DFT results

formula & space group & method & average volume per atom [A^3/atom] \\
\hline
intermetallic FeIr$_3$Al$_2$ & P4/mmm & r2SCAN & 13.5 \\